formula & system & theory & d$_{min}$(In-Al) at the In solute [Å] & d$_{min}$(In-Cu) at the In solute [Å] & q$_{Bader}$ of the In solute [e] & Voronoi atomic volume of segregated In [Å^3] \\
\hline
In on an Al site at the Σ5 (310)[001] symmetric tilt grain boundary of θ-phase CuAl$_2$ & most stable solute configuration, Γ = 1/0.91 atoms/nm² & DFT-r2SCAN & 2.79 & 2.92 & -0.14 & 18.5 \\